- ordered Sr0.8Ca0.2S (space group I4/mmm, No. 139), (100) face, 4.2 Å thick layer: PBEsol electron affinity 1.91 eV
- Ca2Cu3O5 (space group Cmmm, No. 65), point defect Ba_Ca, substitution level 1/8: r2SCAN substitution energy 1.13 eV
- GeSi3 (space group Pmmn), (001) surface, 16.4 Å film, hydrogen-capped: r2SCAN (remark: doubtful: the cell's symmetry or starting geometry may have kept it from a lower structure) surface energy relative to the bulk and H2 molecules 0.618 J/m²
- CaMg4NbO6 (space group C2/m): OFR2 density of states within about 0.4 eV of the Fermi level 0.420 states/eV per atom
- Co3Pd (space group P63/mmc): MACE-MPA-0 (machine-learned potential) (remark: without LO-TO splitting) highest zone-center phonon frequency 225 cm-1
- Nb9Pd25Ge2 (space group C2, No. 5), large pair separation: r2SCAN shortest distance between the two Ge atoms 4.789 Å
- MnNiZn6 (space group P4/mmm, No. 123), point defect V_Zn× (site 1 of 2), supercell of 32 atoms: r²SCAN+rVV10 density of states within about 0.4 eV of the Fermi level 0.354 states/eV per atom, spin polarisation near the Fermi level -12.25 %, net spin moment of the cell 13.86 μB, largest spin moment on one atom 3.730 μB
- Na2PbGeCl6 (space group R3, No. 146): vdW-DF3-opt2 hole mass (harmonic mean over directions) 0.753 m_e
- Sr3InCrO6 (space group R-3c, No. 167): r2SCAN (remark: not the ground state) largest spin moment on one atom 2.545 μB
- RaIn2P2 (space group P63/mmc, No. 194), point defect P_In×, supercell of 30 atoms: HSE06 calculated widest gap near the Fermi level 0.580 eV, calculated gap between filled and empty levels 0.580 eV
- Mg4Pt2GaSi (space group P-6m2, No. 187), (11-20) face, 10.8 Å thick layer: HSE06 calculated band gap 0.00 eV
- Ti3Cu4 (space group I4/mmm, No. 139), point defect Bi_Ti (10-fold site), substitution level 1/15: optPBE-vdW density of states within about 0.4 eV of the Fermi level 0.514 states/eV per atom, net spin moment of the cell 0.000 μB, largest spin moment on one atom 0.000 μB